[rev-vdW-DF2//r2SCAN+rVV10] Ru(0001) (clean surface), reaction [C4H10O3P]H* + Hf(OtBu)4 → [C4H10O3P]Hf(OtBu)3* + tBuOH (Hf(OtBu)4 = tetrakis(tert-butoxo)hafnium) at a full inhibitor layer of butylphosphonic acid (bound by BuPO3H2 → PC4H10O3* + ½ H2; 5.7 per nm²), A = 1.57 nm² per cell (remark: not checked against measurements; from a constrained structure, not a true saddle; its electronic state is in doubt; the reference layer relaxed to a lower form): energy of the transition state with respect to the separated reactants = 4.76 eV, activation energy from the adsorbed state = 5.43 eV
[HSE06-D3(BJ)//r2SCAN+rVV10] amorphous Si3N4 with 4.3 NH2 and 4.3 NH per nm², reaction [C6H4N3]* + HfCp(NMe2)3 → NMe2* + [C6H4N3]Hf(C5H5)(NMe2)2 (HfCp(NMe2)3 = (cyclopentadienyl)tris(dimethylamido)hafnium) at a full inhibitor layer of benzotriazole (bound by benzotriazole + NH2* → C6H4N3* + NH3; 3.4 per nm²), 1.16 nm² cell (remark: not checked against measurements; from a constrained structure, not a true saddle; its edge-sharing tetrahedra may be unusually reactive; one patch of a glass that a learned potential made; the slab has a lower form): energy of the transition state with respect to the separated reactants = 4.60 eV, activation energy from the adsorbed state = 5.42 eV